First-principles data

We ran r²SCAN+rVV10 on the reaction GaCH3(g) + H* → GaH(CH3)* (insertion in a surface bond) at a surface Si atom on H/Si(110) (1.25 nm² surface cell) and found that its ZPE correction to the activation energy relative to the adsorbed state is -0.01 eV, its ΔE_ZPE of the TS, referenced to infinitely separated reactants is 0.01 eV, its ZPE correction to the pre-reaction adsorption energy is 0.02 eV and its zero-point correction to the reaction energy (from the separated reactants to the product) is 0.06 eV.
When the etch step (*Ge)2(*SiH)Ge(OH) + H2O(g) + H2O(g) → (*Ge)2Ge(OH)2 + *SiH2 + H2O(g) (H2O breaking the Ge-Si dimer bond, with a second H2O as the proton's relay) on Si0.5Ge0.5(100)-(2×1), with one H on each dimer atom (1.22 nm² cell) is calculated with r²SCAN+rVV10 (remark: one random arrangement of the alloy; the saddle covers only part of the step), the ZPE correction to the activation energy from the adsorbed state is -0.15 eV and the change in zero-point energy from the separated reactants to the transition state is 0.05 eV.
We ran r²SCAN+rVV10 on the reaction O-H* + Mo(NtBu)2(NMe2)2 → O-Mo(NtBu)(NHtBu)(NMe2)2* (addition across a double bond) on α-cristobalite SiO2(101) surface with a single-silanol density of 4.9 nm⁻² (surface cell area 1.63 nm²) and found that its ZPE correction to the activation barrier, relative to the adsorbed state is -0.12 eV, its ZPE contribution to the saddle-point energy relative to the separated reactants is -0.12 eV, its ZPE correction to the adsorption energy of the unreacted adsorbed state is 0.00 eV and its ZPE correction to the reaction energy, separated reactants → product is 0.04 eV.